{"formula": "monoclinic In₂Te₂S", "sg": "Cm", "case": "(010) slab, t_film = 4.3 Å", "xc": "PBE", "specific surface energy [J m⁻²]": 0.2}